Simulation summary

Formula  Symmetry  System  Functional  Typical S–S NN distance [Å]  Typical interatomic distance from sulfur to the closest nitrogen atom [Å]  Typical interatomic distance from sulfur to the closest titanium atom [Å]  Typical N–N NN distance [Å]  Typical interatomic distance from nitrogen to the closest titanium atom [Å]  Typical Ti–Ti NN distance [Å]
cubic TiN (titanium nitride)  #225  S randomly substituted for N, N-site fraction 6%, overall site fraction 2.9/100  DFT (PBEsol)  4.59  2.97  2.32  2.96  2.11  2.87